Calculated properties

| Formula | Space group | Functional | Result |
|---|---|---|---|
| Ca1 Ge1 Si4 | P-3m1, trigonal | r2SCAN | T_vis (daylight, 10 nm thick film) 29 %; quasi-static Q_LSPR (−ε_1/ε_2) at 250 nm 0.70; reflectance (250 nm) 63 %; ΔR between polarizations at 250 nm 11 points |
| Bi6 Sb2 Se1 Sn1 | Imm2, orthorhombic | r²SCAN+rVV10 | T_vis (daylight, 10 nm thick film) 12 %; quasi-static Q_LSPR (−ε_1/ε_2) at 633 nm 0.49; reflectance (633 nm) 76 %; ΔR between polarizations at 633 nm 12 points; mean interband contribution to Im ε between 800 and 2500 nm 71.9; average C_abs/V of a small sphere in water (λ = 700–1350 nm) 1.7 μm² per μm³ |
| Ag2 Sn2 Te3 | P21/c, monoclinic | r²SCAN+rVV10 | T_vis (daylight, 10 nm thick film) 21 %; quasi-static Q_LSPR (−ε_1/ε_2) at 633 nm 0.00; reflectance (633 nm) 52 %; ΔR between polarizations at 633 nm 10 points; a* minus b* in the CIE L*a*b* colour space 3.0 |
| S1 Sc2 Te1 | R3m, rhombohedral | r2SCAN | T_vis (daylight, 10 nm thick film) 44 %; quasi-static Q_LSPR (−ε_1/ε_2) at 633 nm 0.00; reflectance (633 nm) 44 %; ΔR between polarizations at 633 nm 9 points; mean interband contribution to Im ε between 800 and 2500 nm 32.3; average C_abs/V of a small sphere in water (λ = 700–1350 nm) 7.9 μm² per μm³ |
| NbAs | I41md | r2SCAN | T_vis (daylight, 10 nm thick film) 23 %; quasi-static Q_LSPR (−ε_1/ε_2) at 633 nm 0.00; reflectance (633 nm) 51 %; ΔR between polarizations at 633 nm 2 points; mean interband contribution to Im ε between 800 and 2500 nm 26.9; average C_abs/V of a small sphere in water (λ = 700–1350 nm) 3.9 μm² per μm³ |
| Ag6 Ge1 O8 S1 | I41/amd, tetragonal | r2SCAN | T_vis (daylight, 10 nm thick film) 78 %; quasi-static Q_LSPR (−ε_1/ε_2) at 633 nm 0.00; reflectance (633 nm) 19 %; ΔR between polarizations at 633 nm 2 points; mean interband contribution to Im ε between 800 and 2500 nm 0.5; average C_abs/V of a small sphere in water (λ = 700–1350 nm) 1.4 μm² per μm³ |